Task: estimate the rev-vdW-DF2 result for bond scission in SiHF* yielding SiH* + F* on Si-terminated HfSi(210) (axes chosen so that b < c < a).
Answer: F-Si distance in the transition state (breaking bond) 2.27 Å, magnitude of the transition state's imaginary frequency (rigid slab) 133 cm-1, net Bader charge on the adsorbate in the transition state -0.73 e and zero-point correction to the forward barrier -0.02 eV